* bare monoclinic WO3(001) substrate, ordered monolayer of the phosphonic acid C6H7O3P (R-PO(OH)2 → RPO3H* + H*, R = phenyl, H* on a surface anion): rev-vdW-DF2 (remark: not checked against measurements; a small difference, which magnifies errors; at one density or more, protons moved, so the layer isn't quite the equation's product) differential reaction energy per molecule from 1.84 to 3.69 molecules/nm² (negative = favorable) -2.2 eV
* vapor-phase elimination of atomic H from AlH3(AsH3) to give AlH2(AsH3): r2SCAN-D4//ωB97X-D3(BJ) (remark: not checked against measurements) dissociation energy at 0 K 3.39 eV
* TiCl4/hydroxylated m-ZrO2(001), bridging OH density 7.5 nm⁻², not dissociated, surface concentration 0.93E14 cm-2: rev-vdW-DF2//r2SCAN+rVV10 (remark: not checked against measurements; at best metastable, as a reacted form is lower in r2SCAN+rVV10) adsorption energy, negative when adsorption is favourable -1.74 eV
* unsupported (10-10) nanosheet of 8 cation layers taken from the wurtzite polymorph of AlN (P6_3mc), no adsorbates: one-shot HSE06 on r2SCAN+rVV10 orbitals and geometries (remark: not checked against measurements; the k-mesh can miss a band edge) ionization energy averaged over both surfaces 6.46 eV, depth of the conduction band minimum below the vacuum level, averaged over both faces 2.46 eV, theoretical bandgap (counting any surface states) 4.00 eV
* H2 on O/Ru(0001) at an O precoverage of 11.8 atoms/nm², slab area 1.02 × 10⁻¹⁴ cm² per cell: RPBE//rev-vdW-DF2 (remark: the same calculation in rev-vdW-DF2 missed its lab check on clean surfaces; a stray imaginary mode, so a lower structure may lie near; it may split as it lands; it binds differently on the clean surface) change in adsorption energy relative to the clean surface (positive = weaker binding) 0.31 eV
* single N-for-O substitution in an amorphous oxide with cation composition In:Ga:Zn = 2:3:1, on the oxygen site formerly bound to gallium at 1.91 Å, zinc at 1.95 and 1.98 Å and indium at 2.20 Å: HSE06 (relaxed in HSE06) (remark: a learned potential made the glass; not checked against measurements, and a related check on crystals missed; one site in one model; includes a lasting rearrangement of the glass) effective correlation energy U -0.68 eV
* clean platinum (111) surface, reaction BuSH → C4H9S* + H* (by C-H scission; BuSH = butanethiol), 1.07 nm² of surface per supercell: rev-vdW-DF2//r2SCAN+rVV10 (remark: r2SCAN+rVV10 missed its lab check on barriers; its electronic state is in doubt) E_TS − E_IS, with the adsorbed state as initial state (IS) 0.92 eV, transition-state level, with the zero of energy at the separated reactants -0.75 eV
* interstitial O2 in a-InGaZnO4 (cooling rate 3 K/ps), at a site next to a void, relaxing in charge state 0 to triplet O2 with one O–Zn bond of 2.43 Å and the other O not bonded to any metal: HSE06 (relaxed in HSE06) (remark: a learned potential made the glass; not checked against measurements, and a related check on crystals missed; one site in one model; includes a lasting rearrangement of the glass) trap depth E_c − E_t (2-/0) 0.68 eV, trap depth E_c − E_t (-/0) 0.75 eV
* CH3C(CH2)CH2 on Al/Ir-terminated IrAl(110): RPBE//rev-vdW-DF2 (remark: the same calculation in rev-vdW-DF2 missed its lab check) formation energy referenced to gas-phase CH4 and H2 3.90 eV
* conversion of H2O2 and GeH(OH)(SiH3)2 to H2O and Ge(OH)2(SiH3)2 in an aqueous medium, undissociated solutes at 1 mol L⁻¹ in pure water, no explicit solvent molecules: LC-ωPBE-D3(BJ)/SMD//B3LYP-D4 (remark: checked against only a few measurements) Gibbs free energy of reaction at 25 °C -372.8 kJ/mol
* Ir(Me-amd)(CO)2 adsorbed on Si-terminated IrSi(011) (axes b < a < c), Me-amd: N,N'-dimethylacetamidinate: detailed balance with unit sticking on rev-vdW-DF2 (remark: this method missed its lab check on binding energies) log10 of the desorption rate constant in s⁻¹ at 200 °C -16.1, log10 of the desorption rate constant in s⁻¹ at 300 °C -9.6, log10 of the desorption rate constant in s⁻¹ at 400 °C -5.1
* Ir_i in amorphous Ni50Ta50, initial guess: largest voids, structure relaxed, mean across sites: r2SCAN (remark: this method missed its lab check; a learned potential made the glass; single hops understate the barrier to diffusion) activation energy of the lowest-barrier elementary jump 1.70 eV
* monoclinic Hf0.5Zr0.5O2 (P21/c) alloyed with Ga and Nb at 12.5% and 12.5% of the metal sites, respectively, zero pressure, one Hf12Zr12Ga4Nb4O64 SQS: HSE06 on r2SCAN+rVV10 geometries (remark: not checked against measurements) top of the occupied states relative to that of the polar Pca2_1 phase, anion-aligned 0.00 eV, ΔE_C relative to the polar Pca21 phase (aligned at the anions) -0.10 eV
* clean tungsten (110) surface, reaction Ru(tmm)(CO)3 → C7H5O3Ru* + H* (by C-H scission; Ru(tmm)(CO)3 = tricarbonyl(trimethylenemethane)ruthenium) at a full inhibitor layer of trimethoxy(propyl)silane (bound by Si(nPr)(OMe)3 → SiC5H13O2* + CH2O* + ½ H2; 2.0 per nm²), less one molecule per cell,, 1.48 nm² of surface per supercell: r2SCAN+rVV10 (remark: the reference layer relaxed to a lower form) length of the reacting C–H bond in the transition-state structure 1.56 Å, length of the reacting H–W bond in the transition-state structure 3.10 Å, length of the reacting C–W bond in the transition-state structure 2.32 Å
* atomic N on the Si-terminated MnP-type RhSi(011) surface, axes b < a < c, 1.3 N atoms/nm², most stable site: r2SCAN+rVV10 on rescaled rev-vdW-DF2 geometries (remark: the same calculation in rev-vdW-DF2 missed its lab check on pure metals) N chemisorption energy (gas ref. NH3 − 3/2 H2, exothermic negative) 1.63 eV
* CoSi2 (Fm-3m), Ag on Si's site: r2SCAN (remark: not checked against measurements) formation energy relative to the most stable Ag site in the extreme Co-rich limit, where a native defect has zero formation energy 0.24 eV, formation energy relative to the most stable Ag site in the extreme Si-rich limit, where a native defect has zero formation energy 1.65 eV, relative formation energy of Ag (most stable site = 0) at chemical potentials midway between the two limits 0.95 eV
* cubic titanium(III) nitride (TiN) (Fm-3m, No. 225), Ta replacing Ti at the metal-centered coherent twin boundary (cations on the twin plane), (111),: RPBE on r2SCAN geometries (remark: not checked against measurements) segregation energy at the site closest to the fault plane (negative = bound) -0.470 eV
* substitutional I on the Se site in freestanding 2H-MoSe2 monolayer: rev-vdW-DF2 (remark: a further charge may be stable) favoured charge state q for E_F in the middle of the gap 1 e
* cubic indium monoarsenide (InAs) (F-43m, No. 216), anti-phase boundary on the (110) plane, hole-doped to 10×10²⁰ free carriers/cm³, after lateral sliding from ideal registry: HSE06 on r2SCAN geometries (remark: not checked against measurements; the cell has little or no gap) fault energy per unit area 321 mJ/m²
* a-InGaZnO (In:Ga:Zn = 1:1:2), O atom (bonded to 1 Ga and 2 Zn; 3.71 Å from the defect) at interstitial H (charge -1; as a hydroxyl; nearest metals Ga at 2.3 Å, Zn at 2.4 Å, Zn at 2.5 Å, Zn at 2.5 Å and In at 3.1 Å): LAK on r2SCAN geometries (remark: such values missed their lab check; a learned potential made the glass; it may ionize in a larger cell; metals trap two of the electrons, and in HSE06 such forms are almost never as stable as charge +1) ¹⁷O quadrupole coupling C_Q (eQV_zz/h) 4.69 MHz
* gas-phase dissociative electron attachment e⁻ + IrCp(CO)(NMe3) → IrCp(NMe3)⁻ (rearranged) + CO: ωB97M-V//ωB97X-D3(BJ) (remark: not checked against measurements) thermodynamic threshold (T = 0 K) 2.61 eV
* free-standing (100) slab of tetragonal (P42/nmc) HfO2 with 8 cation layers, indexing cell: 3.6 × 3.6 × 5.2 Å, surface substitution: O → 2 F, count on each face: 1 per 37 Å² cell: HSE06 on r2SCAN+rVV10 geometries (remark: this method missed its lab check; it may have no barrier to the lower form; only metastable; the k-mesh can miss a band edge) bulk-referenced ionization potential on the side with the higher vacuum level 10.08 eV, E_vac − E_VBM(bulk) on the side with the lower vacuum level 9.43 eV
* transition state for diffusion of N into the Al-terminated θ-CuAl2(001) surface, 1.4 N atoms per nm², between the lowest-energy site up to 2.15 Å below the surface and the lowest-energy site 2.15–5 Å below it: rev-vdW-DF2 Δz of N from the topmost clean-surface atoms (positive outward) -2.37 Å, shortest N–Al distance 1.89 Å, Bader charge of the nitrogen atom -2.35 e
* a-InGaZnO (In:Ga:Zn = 4:2:3), O atom (bonded to 2 In, 1 Ga and 1 Zn; 3.30 Å from the defect) at an O vacancy holding two H (charge +2; as one H on metal and a hydroxyl; the missing O was bonded to 4 In; nearest metals In at 2.1 Å, In at 2.3 Å, In at 2.6 Å, In at 2.6 Å and In at 3.3 Å): r2SCAN (remark: such values missed their lab check; a learned potential made the glass) ¹⁷O quadrupole coupling C_Q (eQV_zz/h) -3.45 MHz, asymmetry parameter of the nuclear quadrupole interaction 0.09